DFT results

- Ru [P63/mmc, no. 194], substitutional Si-Si pair on Ru sites, pair at r = 5.02 Å, sites 5.06 Å apart in the undistorted lattice, 1 matrix atom neighbouring both, periodic cell of 96 sites: RPBE on rescaled r2SCAN geometries (remark: the same calculation in r2SCAN missed its lab check on indium's pairs in Cu and Ag; the interaction reaches far, so further shells and periodic images may matter) binding energy of the complex (positive if association is favoured) 0.079 eV
- NiSi [Pnma], F-O pair (F off-centre on a vacant Si site and O off-centre on a vacant Ni site), MnP type structure, 96-site supercell: RPBE on rescaled r2SCAN geometries (remark: not checked against measurements; may include binding to the vacancies beside the guests; the two sharing one site, which wasn't tried, may be lower; the interaction reaches far, so further shells and periodic images may matter) Eb of the most stable configuration found (Eb > 0 for attraction) 0.952 eV
- Mo [Im-3m, no. 229], Cu-F complex (substitutional Cu and off-center substitutional F on two Mo sites), supercell of 108 sites, pair distance 3.29 Å, ideal sites 2.73 Å apart, 1 shared host neighbour, F with 5 neighbouring Mo: RPBE on rescaled r2SCAN geometries (remark: the same calculation in r2SCAN missed its lab check on indium's pairs in Cu and Ag; may include binding to the vacancy beside F; the interaction reaches far, so further shells and periodic images may matter) binding energy of the complex (positive if association is favoured) 0.188 eV